First-principles data

[r²SCAN] SnBiS [C2/m]: mean density of states in a window of roughly ±0.2 eV centred on EF = 0.215 states/eV per atom
[MS1] CaPd2GeSi [P4/nmm]: mean density of states in a window of roughly ±0.2 eV centred on EF = 0.439 states/eV per atom
[BLYP] MoPt4Ni3 [I4/mmm], pressure: 6 GPa: mean density of states in a window of roughly ±0.2 eV centred on EF = 1.280 states/eV per atom
[PBEsol] CoNiCu4Al4 [Cm], pressure: 4.5 GPa: mean density of states in a window of roughly ±0.2 eV centred on EF = 0.527 states/eV per atom
[TASK] Ta5W3 [P4/mmm], -2.4% strain applied along the [001] axis: mean density of states in a window of roughly ±0.2 eV centred on EF = 0.788 states/eV per atom
[PBEsol+SOC] WNiCoCu [F-43m], lattice fixed to that of WRhCoCu (remark: doubtful): mean density of states in a window of roughly ±0.2 eV centred on EF = 0.959 states/eV per atom, largest local spin magnetic moment μ_spin = 0.757 μB
[LDA] FeCoPd6 [P4/mmm], pressure: 7.5 GPa: mean density of states in a window of roughly ±0.2 eV centred on EF = 1.400 states/eV per atom, spin polarization near EF = -58.58 %, largest local spin magnetic moment μ_spin = 3.095 μB
[r²SCAN] manganese aluminum (MnAl) [P4/mmm], -1.5% strain applied along the [001] axis: mean density of states in a window of roughly ±0.2 eV centred on EF = 0.517 states/eV per atom, ⟨vF⟩ = 5.073 10⁵ m/s, spin polarization near EF = -46.86 %, largest local spin magnetic moment μ_spin = 2.770 μB, strain energy = 0.364 meV atom⁻¹, uniaxial normal stress (compression negative) = -1.220 GPa [experiment: unstrained MnAl (τ, P4/mmm): ordered moment = 1.94 μB (for Mn)]
[HSE06] CaLaIrZn [Amm2], -2.25% uniaxial strain along [001], other dimensions held: mean density of states in a window of roughly ±0.2 eV centred on EF = 0.508 states/eV per atom, ⟨vF⟩ = 4.297 10⁵ m/s, strain energy = 3.194 meV atom⁻¹, uniaxial normal stress (compression negative) = -1.872 GPa
[r²SCAN] WAs [I4_1md]: mean density of states in a window of roughly ±0.2 eV centred on EF = 0.591 states/eV per atom, ⟨vF⟩ = 4.289 10⁵ m/s
[r²SCAN] O3-NaTiO2 [R-3m]: mean density of states in a window of roughly ±0.2 eV centred on EF = 0.524 states/eV per atom, ⟨vF⟩ = 2.988 10⁵ m/s
[mBEEF] LaY2B6 [R-3m], biaxially strained by +2% in the (0001) plane: mean density of states in a window of roughly ±0.2 eV centred on EF = 0.420 states/eV per atom, average in-plane stress (tensile positive) = 4.050 GPa
[r2SCAN+rVV10] TiTeSe2 [Pm] (remark: doubtful: the average over energy may be far from the value at the Fermi level itself, and can even change the other way): mean density of states in a window of roughly ±0.2 eV centred on EF = 0.167 states/eV per atom
[LDA] FeNb2TeS5 [Cm]: mean density of states in a window of roughly ±0.2 eV centred on EF = 0.515 states/eV per atom, largest local spin magnetic moment μ_spin = 2.184 μB
[LDA] BaAuRhP2 [I-4m2]: mean density of states in a window of roughly ±0.2 eV centred on EF = 0.796 states/eV per atom
[HSE06] LiCoN [Pmn2_1], biaxially strained by +1.5% in the (010) plane: mean density of states in a window of roughly ±0.2 eV centred on EF = 0.288 states/eV per atom